At the r²SCAN level, LaGd₂Mg₃Ir₂Pt [Amm2, No. 38] shows a plasma frequency of 2.40 eV, a rms Fermi velocity of 2.99 ×10⁵ m/s, a resistivity times mean free path of 27.6 ×10⁻¹⁶ Ω m², a lowest plasma frequency of 1.89 eV, a highest plasma frequency of 3.17 eV and a resistivity times mean free path along best axis of 16.1 ×10⁻¹⁶ Ω m².
At the r²SCAN level, HfZr₂NiPd₃As₄ [Pm, No. 6] shows a states at Fermi level with spin-orbit coupling of 0.10 per eV per atom.
According to r²SCAN+rVV10, Cu₂CrSe₄ [I4̄2m, No. 121] has a gap slope with pressure of 15.6 meV/GPa, a calculated gap slope with log volume of -0.43 eV, a calculated least direct gap slope with log volume of 0.00 eV and a hydrostatic bulk modulus of 27.7 GPa.
At the r²SCAN level, AgMgF₄ [P2₁/c, No. 14] shows a distance to the next valence band of its spin of 0.00 eV.
According to r²SCAN, LaMg₃As₃ [Pnma, No. 62] has a formation energy of -1.05 eV/atom.
At the r²SCAN+rVV10 level, BaPd₂As [I4₁/amd, No. 141] shows an electrons per atom (filled shells, Ba 5p) of 6.0, a band centre from the Fermi level (filled shells, Ba 5p) of -13.70 eV, an electrons per atom (filled shells, Pd 4d) of 9.4, a band centre from the Fermi level (filled shells, Pd 4d) of -2.71 eV, an electrons per atom (filled shells, As 4s) of 1.6 and a band centre from the Fermi level (filled shells, As 4s) of -11.10 eV.
According to r²SCAN, Pr₂Rh₃Si [R3̄m, No. 166] has a states at the Fermi level of 0.50 per eV per atom.
At the r²SCAN+U level, KMoO(PO₄)Cl [P4/nmm, No. 129] shows a distance to the next valence band of its spin of 0.09 eV.
At the r²SCAN level, Sr₆CaZr(BO₃)₆ [R3̄, No. 148] shows a field gradient Vzz (B) of 2.65 ×10²¹ V/m², a field gradient's asymmetry (B) of 0.37, a quadrupole coupling size (B) of 2.60 MHz and a highest NQR line (B) of 1.33 MHz.
According to r²SCAN, Tl₂CrO₄ [Pnma, No. 62] has an electrons per atom (filled shells, O 2p) of 4.7 and a band centre from the valence band top (filled shells, O 2p) of -2.40 eV.
At the r²SCAN shifted to the HSE06 gap level, Na₂ZnPtO₄ [P2/m, No. 10] shows a refractive index at 589 nm (at 33° from c) of 2.02, a refractive index at 589 nm (at 13° from a) of 2.24 and a refractive index at 589 nm (along b) of 2.24.
According to r²SCAN, VPd₃Pt₄ [C2/m, No. 12] has an electrons per atom (filled shells, V 3d) of 3.7, a band centre from the Fermi level (filled shells, V 3d) of -2.40 eV, an electrons per atom (filled shells, Pd 4d) of 9.2, a band centre from the Fermi level (filled shells, Pd 4d) of -3.03 eV, an electrons per atom (filled shells, Pt 5d) of 8.9 and a band centre from the Fermi level (filled shells, Pt 5d) of -3.49 eV.
According to r²SCAN, Mo5CrSi2 [P-4m2] has a nearest neighbours (Mo–Cr) of 2.39 Å, a nearest neighbours (Mo–Mo) of 2.42 Å and a nearest neighbours (Mo–Si) of 2.65 Å.
According to r²SCAN+rVV10, C₆H₆F₄N₄O₈ [P2₁/c, No. 14] has an electrons per atom (filled shells, C 2p) of 2.0, a band centre from the valence band top (filled shells, C 2p) of -5.67 eV, an electrons per atom (filled shells, H 1s) of 0.6, a band centre from the valence band top (filled shells, H 1s) of -5.82 eV, an electrons per atom (filled shells, O 2p) of 4.4 and a band centre from the valence band top (filled shells, O 2p) of -2.78 eV.
According to r²SCAN, Mg₁₅In₄Al [P4/mmm, No. 123] has a mean Bader charge (Mg) of 1.15 e, a mean Bader charge (In) of -3.36 e and a mean Bader charge (Al) of -3.88 e.
According to r²SCAN, LaPdGeP [P4/nmm, No. 129] has an interband ε2 (3 eV) of 10 and an interband ε2 (5 eV) of 7.9.